Calculated properties

With HSE06 ΔSCF on r2SCAN geometries, we obtain for a Zn atom (neighbours O at 1.91, 1.94, 1.97 and 2.47 Å; nearest metal Ga at 2.80 Å; 2.73 Å from the defect) at an O vacancy (charge +2; the missing O was bonded to 2 Ga and 1 Zn; nearest metals Ga at 2.0 Å, Ga at 2.4 Å, Zn at 2.7 Å, Ga at 3.5 Å and Ga at 3.7 Å) in amorphous gallium-zinc oxide (1:1 Ga:Zn) (remark: not checked against measurements; a learned potential made the glass; without the cell's charged background, about 0.2 eV higher per unit of positive charge) a core-electron binding energy shift ΔCEBE of Zn 2p from the Zn mean in the defect-free film of 0.76 eV.

Calculations on a Zn atom (with a share of the trapped electrons; neighbours O at 1.94, 2.09 and 2.33 Å; nearest metal Ga at 2.49 Å; 1.63 Å from the defect) at an O vacancy (charge 0; the missing O was bonded to 2 Ga and 1 Zn; nearest metals Zn at 1.6 Å, Ga at 1.7 Å, Ga at 2.3 Å, Ga at 2.8 Å and Zn at 3.7 Å) in amorphous mixed oxide of indium, gallium and zinc in the atomic proportions 1:2:1 with LAK on r2SCAN geometries (remark: such values missed their lab check; a learned potential made the glass; the sign means little, as η is near 1) yield a C_Q(⁶⁷Zn) of -28.8 MHz and an electric field gradient asymmetry parameter of 0.94.

Calculations on the Li<sub>Ga</sub>-Cl<sub>O</sub> associate in beta-Ga<sub>2</sub>O<sub>3</sub> (space group C2/m) (charge -1, Ga position with CN 4 and d(Ga–O) = 1.84–1.87 Å, plus O position with CN 3 and d(O–Ga) = 1.84–1.94 Å) with r2SCAN meta-GGA yield a mean QTAIM charge q(O) of 4 atoms 3.9 Å from the centre of the defect of -1.31 e, a mean QTAIM charge q(O) of 2 atoms 4.0 Å from the centre of the defect of -1.31 e and an atoms-in-molecules (AIM) charge of one gallium atom 4.1 Å from the defect's center of 1.90 e.

Calculations on an O atom (bonded to 1 In and 2 Ga; 2.80 Å from the defect) at an O vacancy holding one H (charge +1; as H on metal; the missing O was bonded to 3 In and 1 Ga; nearest metals Ga at 1.8 Å, In at 2.2 Å, In at 2.3 Å, In at 2.8 Å and Ga at 3.4 Å) in amorphous indium-gallium oxide (3:1 In:Ga) with LAK on r2SCAN geometries (remark: such values missed their lab check; a learned potential made the glass) yield an oxygen-17 quadrupolar coupling C_Q of 5.12 MHz.

Calculations on the band of the rock of CH3 bonded to N (mixed with the antisymmetric deformation of CH3 bonded to N; the highest in wavenumber of 3 such; 4 modes per cell) at the reacting site after the step Hf(NMe2)4 → Hf(NMe2)3* + NMe2* on p(2×2) buckled-dimer reconstruction of clean Ge(100) (cell area 1.3 nm²) with DFT (PBEsol) (remark: another conformer than in r2SCAN+rVV10; the product may have lower forms) yield an intensity-weighted mean harmonic frequency of 1229 1/cm.

With HSE06 ΔSCF, we obtain for an In atom (bonded to 2 O at 2.14 to 2.21 Å and 2 As at 2.57 to 2.61 Å; 3.1 Å from the defect's centre; 0.6 Å into the In0.5Ga0.5As from the interface) at an O vacancy (charge 0; at the interface) in a stack of Al<sub>2</sub>O<sub>3</sub> on the cation-terminated In<sub>0.5</sub>Ga<sub>0.5</sub>As(001) surface (remark: atoms' shifts narrowly missed their lab check; one small model of the interface; the alloy is an ordered stand-in; includes a wider rearrangement of the stack; its carriers may lie in a trap of the stack's own; atoms move off their sites) an In 3d binding energy minus its average over interior sites of the In<sub>0.5</sub>Ga<sub>0.5</sub>As without the defect of 0.54 eV.

Calculations on Al<sub>3</sub>Sc (space group Pm-3m) (L12, balanced biaxial stretching of the (110) plane (equal strains), normal direction free to relax) with r2SCAN meta-GGA yield a stiffness of the softest long-wavelength acoustic mode at 8% biaxial strain of 37.3 GPa and a stiffness of the softest long-wavelength acoustic mode at 12% biaxial strain of 15.9 GPa.

With r2SCAN meta-GGA, we obtain for Ir diffusion via vacancies in C<sub>2</sub>SiTi<sub>3</sub> (space group P6<sub>3</sub>/mmc) (Si-site substitutional–vacancy pair, vacancy also on the Si site) a Bader atomic charge of iridium in the transition-state configuration of -1.98 e, a transition-state iridium magnetic moment of 0 μ_B, a V<sub>rel</sub> (saddle point) of 6.5 Å³, a closest Ir-Si contact in the saddle-point configuration of 2.39 Å and a closest Ir-Ti contact in the saddle-point configuration of 2.62 Å.

With DFT (PBEsol), we obtain for randomly placed Cl atoms on W sites in W (space group Im-3m) (concentration of 6.0 per 100 host sites) (remark: many defects may have changed form on relaxing) a typical Cl–Cl nearest-neighbor distance of 3.15 Å, a typical nearest-neighbor distance from Cl to W of 2.41 Å and a typical W–W nearest-neighbor distance of 2.69 Å.

With rev-vdW-DF2, we obtain for CH<sub>3</sub>CHO/Pt(111) a ZPE change on adsorption of 0.05 eV, a net adsorbate charge (Bader partitioning of the electron density) of -0.26 e, an adsorption-induced work function change at a coverage of one adsorbate per 1.29 nm² of -0.46 eV and a highest harmonic vibrational frequency of the adsorbate of 3024 1/cm.

With HSE06 hybrid DFT, we obtain for Hf migration by the vacancy mechanism in cubic Sc2O3 (space group Ia-3) (path: the lowest for long-range travel, on Sc's site, paired with a vacancy of Sc, charge -2) (remark: not checked against measurements) a migration energy ΔE<sub>m</sub> of 3.28 eV, a migration volume ΔV<sub>m</sub> = ∂E<sub>m</sub>/∂P of -2.7 Å³, a lowest slope of migration energy vs. tensile biaxial strain in the (001) plane among hop orientations of -123 meV/%, a biaxial strain sensitivity of the activation energy for migration, (001) plane, tension positive, signed maximum over orientations of 160 meV/%, a (∂E<sub>m</sub>/∂ε)_min over orientations, uniaxial stress along [110], tension positive of -95 meV/% and a maximum strain derivative of the migration barrier over orientations, uniaxial stress along [110] (tensile strain positive) of 131 meV/%.

Calculations on the Sb<sub>Si</sub>-Pt<sub>Si</sub> associate in c-Si (M<sub>tot</sub> = 1 μ_B at q = 0, M<sub>tot</sub> = 0 μ_B at q = -1) with DD-r2SCAN + one-dimensional multiphonon theory with HSE06 coupling (remark: the spin is unsure; the carrier changes its orbital on the way; from an extrapolated curve; such values missed their lab check badly, and real capture can be far faster) yield a σ<sub>n</sub> (direct multiphonon, 300 K, q = 0) of 7.5e-16 cm².

With r2SCAN meta-GGA, we obtain for a B<sub>Ta</sub> center in Aurivillius-phase Bi<sub>2</sub>O<sub>9</sub>SrTa<sub>2</sub> (space group Cmc2<sub>1</sub>) (remark: this charge state isn't settled) a boron Bader net charge at a total defect charge of +3 of 2.40 e, a boron Bader net charge at a total defect charge of +2 of 2.40 e, a boron Bader net charge at a total defect charge of +1 of 2.42 e and a boron Bader net charge at a total defect charge of -2 of 2.42 e.

With HSE06 ΔSCF on r2SCAN+rVV10 geometries, we obtain for a surface N atom (bonded to 2 H and 2 Si; donating 2 H bonds to O; 1.3 Å below the adsorbate-free surface's top heavy atom) beside intact adsorbed BF3 on OH/NH-terminated β-Si<sub>3</sub>N<sub>4</sub>(0001) with 6.0 OH nm⁻² and 6.0 NH nm⁻² (surface coverage 0.67 nm⁻²) (remark: its lab check passed, but had no case like this; the surface is metastable, as it has a lower form; a bond of the surface opens) a N 1s binding energy (referenced to the vacuum level of the adsorbate-free surface, calibrated to one measured line) of 405.50 eV and a N 1s BE shift from the substrate signal of 2.59 eV.

Calculations on Cl on N's site beside Cl on N's site in free-standing monolayer h-BN with HSE06 hybrid DFT (remark: the same atoms are lower as another defect; an unsure charge correction; such values missed their lab check) yield a (2+/+) defect level above the top of the valence band of -0.40 eV, a defect level ε(+2/+1) with respect to the vacuum level of -6.97 eV, a (-/2-) defect level above the top of the valence band of 6.31 eV and a defect level ε(-1/-2) with respect to the vacuum level of -0.26 eV.

Calculations on a Si<sub>i</sub> center in Al<sub>3</sub>GaP<sub>4</sub> (space group P-43m) (atomically ordered alloy, each species in equilibrium with its pure elemental phase) with r2SCAN with HSE06 band edges (remark: a lower state may be missing; not checked against measurements) yield a formation energy ΔE<sub>f</sub> with the Fermi level at the center of the bandgap of 4.09 eV and a defect charge state q (E<sub>F</sub> at midgap) of 2 e.

With r2SCAN+rVV10, we obtain for AlEt3 adsorbed on bare In0.5Ga0.5As(110) (coverage 0.69 × 10¹⁴ cm⁻², molecular state) (remark: the alloy is an ordered stand-in) a deformation energy of the substrate of 0.63 eV, an adsorbate distortion energy of 2.51 eV, an interaction energy of the strained adsorbate and surface in the distortion/interaction analysis of -4.73 eV and a nonlocal vdW term of the adsorption energy of -0.51 eV.

Calculations on an O atom (bonded to N, and to Mo of the surface) of intact adsorbed Co(CO)3(NO) on bare Mo(110) (coverage 0.89 per nm²) with PBEsol ΔSCF on r2SCAN+rVV10 geometries (remark: not checked against measurements) yield an O 1s binding energy shift relative to O bonded to N in gas-phase Co(CO)<sub>3</sub>(NO) (work function of the adsorbate-free surface added) of -4.89 eV.

Calculations on solid Ru(C11H17)(C7H5F6) (C11H17 has SMILES CCc1c(C)c(C)[c-](C)c1C, C7H5F6 has SMILES C=C(C=C([CH2-])C(F)(F)F)C(F)(F)F) (crystallizing as discrete molecules in P21, with Z = 2 for the primitive cell) with PBE0-D4//rev-vdW-DF2 (remark: the same calculation in rev-vdW-DF2 missed its lab check on differences between like compounds) yield a molar sublimation enthalpy Δ_subH_m(298 K) of 82.9 kJ/mol.

Calculations on the etch reaction CuCl2(s) + 2 CNCH3(g) → CuCl2(CNCH3)2(g) of CuCl<sub>2</sub> bulk (space group C2/m) with RPBE//r2SCAN+rVV10 (remark: only r2SCAN+rVV10 has a lab check's verdict) yield a net reaction energy per atom removed of -0.94 eV.

Calculations on the Sc<sub>Al</sub>-Ca<sub>Al</sub> associate in wurtzite AlN (space group P6<sub>3</sub>mc) (charge +1, spin 1, about Cs symmetry, nucleus: Al with 4 N at 1.85 to 1.94 Å, 1.94 Å from the atom with the most spin, mean of 2 alike) with DD-PBE0 on HSE06 geometries yield a quadrupole coupling constant C<sub>Q</sub>(²⁷Al) of 9.53 MHz and an atomic spin population (Voronoi partitioning) of -0.001 electrons.

With ωB97M-V//ωB97X-D3(BJ), we obtain for the gas-phase dissociative ionization e⁻ + ScEt2(NH2) → ScEt(NH2) + C2H5⁺ + 2 e⁻ (remark: not checked against measurements) a thermochemical reaction threshold ΔE(0 K) of 10.88 eV.

With PBEsol ΔSCF on r2SCAN geometries, we obtain for Ge on Y's site next to a vacancy of O in cubic Y2O3 (space group Ia-3) (charge +3, on the Y site with 6 O at 2.25 to 2.33 Å, atom: O with 1 Ge at 1.81 Å and 3 Y at 2.37 to 2.72 Å, 1.8 Å from the defect) (remark: such values missed their lab check) an O 1s BE shift vs. pristine crystal of 1.74 eV.

With B3LYP-D4/C-PCM, we obtain for the third intermediate in the aqueous cleavage of the Si-N bond of SiF3-NHCH3 (a cluster model of SiCN) by water (helped by H3PO4) (3 further explicit waters, etchant at 1 mol/L, associative path; at this point: adduct) a Si-N bond distance (bond to the leaving group) of 1.922 Å.

Calculations on a C atom (in C4H12HfN2; bonded to 3 H and N; one of 4 alike) of the adsorbed product of the step Hf(NMe2)3* → Hf(NMe2)2* + NMe2* (earlier: Hf(NMe2)4 dissociates at its bond to NMe2) on pristine am-InGaZnO<sub>4</sub> surface (surface coverage 0.86 nm⁻²) with HSE06 ΔSCF on r2SCAN+rVV10 geometries (remark: not checked against measurements; one small patch, and a learned potential made the glass; the product may have lower forms) yield a carbon 1s core-electron binding-energy shift relative to C bonded to 3 H and N in gaseous Hf(NMe2)4, averaged over 8 such atoms of 0.21 eV.

Calculations on a freestanding (100)-oriented Hf<sub>0.5</sub>Zr<sub>0.5</sub>O<sub>2</sub> thin film 6 cation layers thick, cut from the ferroelectric orthorhombic Pca2_1 phase (polar axis c, Hf and Zr in alternate planes, 1×2 cell, bare, doped with 1 La for Hf and 1 F for O per 51 Å² cell, dopants in the second cation layer at the face with the lower vacuum level before doping) with r2SCAN+rVV10 (remark: not checked against measurements) yield a layer-resolved mean bond-vector change on doping, cation layer 1 from the higher-E<sub>vac</sub> face of the pristine film of 0.01 Å, a layer-resolved mean bond-vector change on doping, cation layer 2 from the higher-E<sub>vac</sub> face of the pristine film of 0.01 Å, a layer-resolved mean bond-vector change on doping, cation layer 3 from the higher-E<sub>vac</sub> face of the pristine film of 0.03 Å, a layer-resolved mean bond-vector change on doping, cation layer 4 from the higher-E<sub>vac</sub> face of the pristine film of 0.10 Å, a layer-resolved mean bond-vector change on doping, cation layer 5 from the higher-E<sub>vac</sub> face of the pristine film of 0.32 Å and a layer-resolved mean bond-vector change on doping, cation layer 6 from the higher-E<sub>vac</sub> face of the pristine film of 0.57 Å.

Calculations on the H<sub>i</sub>-Na<sub>Ca</sub> associate in fluorite CaF<sub>2</sub> (charge 0, C2v symmetry, atom: the defect's H, with 2 F, 1 Na and 1 Ca as neighbours) with r2SCAN meta-GGA yield a H···F distance to the nearest acceptor that the F–H bond points toward of 1.13 Å, a fluorine–fluorine distance from the donor to the closest acceptor that its F–H bond points towards of 2.26 Å and a ∠F–H···F (nearest acceptor faced by F–H) of 170 °.

Calculations on the splitting of the silicon model compound Si(OH)<sub>3</sub>-SiF<sub>3</sub> at the Si-Si bond by HF in water (associative attack at 1 molar etchant, with 3 more water molecules included explicitly) with ωB97M-V/SMD//B3LYP-D4 (remark: this method missed its lab check) yield a Gibbs energy change ΔG for forming the prereaction complex from the separated reactants at 25 °C of 16.9 kJ/mol, a free energy of activation from the separated reactants to the first transition state at 25 °C (Si–F bond formation with 2 hydrogen transfers) of 31.9 kJ/mol, a Gibbs free energy of the first intermediate (adduct) relative to the separated reactants at 25 °C of 9.2 kJ/mol, a free energy of the Si–Si cleavage transition state TS2 at 25 °C relative to the reactants at infinite separation of 33.7 kJ/mol, a relative Gibbs energy ΔG of INT2 (bond cleaved, incoming group bound to the central atom, 25 °C, separated reactants as zero) of -0.9 kJ/mol and a Gibbs energy ΔG of the post-reactive complex relative to the reactants at infinite separation (25 °C) of -126.2 kJ/mol.

With LAK, we obtain for Si on Mo's site in a stack of monoclinic HfO2(010) between Mo(110) electrodes (interface 1, first electrode layer from the oxide, 10 molybdenum and 1 oxygen neighbours, N = 9.4×10¹³ cm⁻²) (remark: one site in one model) a Bader charge of the Si atom of -0.77 e.

Calculations on tin-doped TiO<sub>2</sub> in the anatase (I41/amd) structure (Sn on 6.25% of Ti sites, 1.8×10²¹ Sn atoms per cm³) (neutral dopants arranged periodically, fixed undoped r2SCAN cell, without spin-orbit interaction) with LAK on r2SCAN geometries (remark: not checked against measurements) yield a theoretical undoped host band gap of 2.740 eV and a theoretical eigenvalue gap between occupied and empty bands of the doped system on the k-mesh used of 2.811 eV.

With ωB97M-V/SMD//B3LYP-D4, we obtain for the aqueous cleavage of the Si-O bond of Si(OH)F2-OSiH3 (a cluster model of SiO2) by water (4 further explicit waters, in pure water, associative path) (remark: this method missed its lab check; the change with temperature is unreliable) a Gibbs energy of activation at 80 °C taken as the largest increase from the reactants or any preceding minimum of 55.2 kJ/mol, a log10 of the reaction rate per bond in 1/s from the Eyring equation for pure water at 80 °C of 4.7, a Gibbs energy of activation at 160 °C taken as the largest increase from the reactants or any preceding minimum of 71.8 kJ/mol and a log10 of the reaction rate per bond in 1/s from the Eyring equation for pure water at 160 °C of 4.3.

Calculations on a Mn<sub>Si</sub> center in HfO<sub>4</sub>Si (space group I4<sub>1</sub>/amd) with HSE06 hybrid DFT (remark: this method missed its lab check on levels) yield a zero-phonon line for electron capture in charge state 0 of 4.20 eV, a reorganization energy for electron capture by the q = 0 defect of 1.52 eV, an average phonon energy for electron capture in charge state 0 of 93 meV, a lower-bound estimate of the Huang–Rhys parameter S for electron trapping in charge state 0 of 16.4, a classical activation energy for non-radiative electron capture by a centre of charge 0 of 1.17 eV and an E<sub>em</sub> (radiative e⁻ capture, initial charge 0) of 2.67 eV.